We ran LAK on r2SCAN geometries on a Ga atom (bonded to 4 O; 3.75 Å from the defect) at interstitial H (charge -1; as a hydroxyl; nearest metals Ga at 2.3 Å, Zn at 2.4 Å, Ga at 2.6 Å, Ga at 3.1 Å and Zn at 3.2 Å) in gallium zinc oxide (amorphous, 5 Ga per 1 Zn) (remark: such values missed their lab check; a learned potential made the glass; metals trap two of the electrons) and found that its quadrupole coupling C_Q of ⁷¹Ga is -17.4 MHz.